GdRhPb2 in Cmcm was studied in DFT (r2SCAN), where its largest local moment equals 7.07 μB, its μ_0M_s equals 0.00 T, its absolute DOS spin polarization at EF equals 0.0 % and its magnetic energy difference ΔE = E_other − EFM (lowest-energy other order) equals -7 meV per magnetic atom.
Lu₂O₂(CN₂) in P-3m1, trigonal was studied in DFT (PBE), where its average volume per atom equals 13.4 A^3/atom.
Na₂PtH₆ in P-31m, trigonal was studied in hybrid DFT (HSE06), where its calculated minimum vertical gap between the valence and conduction bands equals 4.62 eV.
Within r2SCAN+U, Cs₂NaMnF₆ in C2/m, monoclinic is found to have a formation enthalpy of -3.01 eV atom⁻¹.
Ba₂RuO₅ in P4/mmm, tetragonal was studied in DFT (r2SCAN), where its theoretical density equals 5.69 g/cm^3, its decomposition energy (negative if stable) equals 72 meV per atom, its energy of cohesion equals 5.17 eV atom⁻¹ and its DOS at the Fermi level equals 0.12 per eV per atom.
Li4MgSi in P6/mmm was studied in DFT (PBE), where its formation enthalpy equals -0.19 eV atom⁻¹.
Within r2SCAN+rVV10, TlHg₂SbTe₄ in P-3m1, trigonal is found to have a calculated energy gap of 0.34 eV.
Ca₄U₂O₉ in C2/c, monoclinic was studied in DFT (r2SCAN), where its formation enthalpy equals -3.44 eV atom⁻¹.